* gas-phase dissociative electron attachment e⁻ + Ta(NtBu)Br3 → TaBr3 + NtBu⁻: r2SCAN-D4//ωB97X-D3(BJ) (remark: not checked against measurements; a ground state's spin is unsure) 0 K thermochemical limit for the reaction 5.98 eV
* t-phase ZrO2 (P42/nmc) doped with 6.25% Sc (cation-site basis) and 3.12% F (anion-site basis), σ = 0, single SQS configuration, Zr30Sc2O62F2: r2SCAN (remark: not checked against measurements) direction-averaged optical permittivity 4.97